Simulation summary

1. trigonal Ga2AlN2P [P3m1]: r2SCAN electronic DOS in a window of about ±0.4 eV centered on the Fermi energy 0.050 states/eV per atom
2. monoclinic InGa2Al3P6 [Cm]: HSE06@PBE calculated largest energy gap near the Fermi level 2.179 eV, calculated energy gap between occupied and unoccupied states 2.179 eV
3. monoclinic Ga2S3(010) slab, film thickness 12.8 Å: HSE06@PBE CBM depth below vacuum 3.86 eV
4. trigonal SrMn2As2 [P-3m1], neutral Mn_{As}, 30 atoms per supercell: PBEsol (remark: not the ground state; doubtful) electronic DOS in a window of about ±0.4 eV centered on the Fermi energy 0.826 states/eV per atom, electron spin polarization in an energy window around EF -12.27 %, total spin magnetic moment of the cell 25.04 μB, largest local spin magnetic moment μ_spin 2.746 μB
5. NbAl3, (100) film, about 8 Å thick: PBE electronic DOS in a window of about ±0.2 eV centered on the Fermi energy 0.605 states/eV per atom
6. trigonal Ti3CN2(10-10) slab [P-3m1], film thickness 10.5 Å: LDA electronic DOS in a window of about ±0.2 eV centered on the Fermi energy 0.420 states/eV per atom
7. monoclinic GaAlSe3(010) slab [Cm], film thickness 5.7 Å: vdW-DF (remark: doubtful: it includes the strain energy of another functional's geometry) surface energy 0.12 J m-2
8. rhombohedral GeSb2Se2Te2 [R3m], atomically thin sheet, 2-layer: LDA (remark: doubtful) vacuum work function 5.72 eV